Computed values

* monoclinic ordered W0.5Mo0.5N (space group C2/m), -0.5% strain applied along the [010] axis: MACE-MPA-0 (machine-learned potential) mean atomic volume 9.9 Å³/atom
* tetragonal Na3VO4 (trisodium vanadate) (space group I-42m): DFT (PBE) mean atomic volume 15.3 Å³/atom
* rhombohedral CNTi2 (space group R-3m), at p = 5 GPa: r2SCAN+rVV10 mean atomic volume 9.6 Å³/atom
* hexagonal AlCCrHf (space group P6_3mc): DFT (PBE) mean atomic volume 13.8 Å³/atom